Simulation summary

## Ti2Co2NiSi4 [P3m1], +1.5% biaxial strain in the (11-20) plane, other dimensions held
PBEsol results
avg. NN distance rNN: 2.353 Å
minimum first-shell distance around Ni: 2.345 Å
maximum first-shell Ni–neighbour separation r_max: 2.536 Å

## C2GeSi3 [Imm2]
PBE+D3 results
enthalpy of formation: 0.14 eV per atom